First-principles data

crystal, space group, case, method, remark, specific surface energy [J/m2]
Al2InSb3(010), Imm2, thickness t = 13.3 Å, r²SCAN, -, 0.63
Pt5Rh5Nb2(100), C2/m, thickness t = 10.4 Å, HSE06, doubtful: it includes the strain energy of another functional's geometry, 2.38
BaGeAs(11-20), P-6m2, thickness t = 4.6 Å, HSE06, doubtful: it includes the strain energy of another functional's geometry, 0.36
Sc4GeS3(100), I4/mmm, thickness t = 13.1 Å, SOGGA, doubtful: it includes the strain energy of another functional's geometry, 0.80
WZnN2(11-20), P63/mmc, thickness t = 7.2 Å, r²SCAN, -, 2.74
Bi2CuY(100), P4/nmm, thickness t = 6.7 Å, r2SCAN+D3(BJ), -, 0.93
SnMg2SiP4(100), I-4, thickness t = 14.5 Å, HSE06, -, 1.01
PdTa(110), P4/mmm, thickness t = 9.8 Å, HSE06, doubtful: it includes the strain energy of another functional's geometry, 2.48
Ag2K2GeS4(001), Fddd, thickness t = 15.5 Å, HSE12s, doubtful: it includes the strain energy of another functional's geometry, 0.19
GaMg2Ge(010), P21/m, thickness t = 7.9 Å, r2SCAN+SOC, doubtful: it includes the strain energy of another functional's geometry, 0.86
YGe3(100), Cmcm, thickness t = 6.0 Å, PET-OMat-S (machine-learned potential), -, 1.05
BiYBa(100), I4/mmm, thickness t = 9.8 Å, optB88-vdW, -, 0.85
R-Nb2O5(010), -, thickness t = 9.6 Å, PBEsol, -, 0.79
Cu6Au5Ni(010), Cmmm, thickness t = 5.8 Å, PBEsol, -, 1.42
CaCu2Zn2, I4/mmm, "(100) surface, 4.1 Å film", HSE06, doubtful: it includes the strain energy of another functional's geometry, 0.86
InZr2N(001), Cmcm, thickness t = 9.2 Å, r2SCAN+SOC, doubtful: it includes the strain energy of another functional's geometry, 1.29